SevenNet-0+D3(BJ) (machine-learned potential) predicts that Mo4S7Se in P3m1, no. 156 has an elastic stiffness constant C44 of 9.60 GPa and a Hill-averaged Poisson ratio of 0.306. MACE-MPA-0 (machine-learned potential) predicts that Sc2AlGaO6 in R3, no. 146 has an elastic stiffness constant C44 of 83.16 GPa, an ω_max(Γ) of the simulation cell of 654.8 cm⁻¹, a Hill-averaged Poisson ratio of 0.286, a longitudinal sound velocity v_l (polycrystalline) of 8.075 km s⁻¹, a speed of sound (shear waves, polycrystal) of 4.423 km s⁻¹ and a Debye temperature (elastic) of 670.4 K.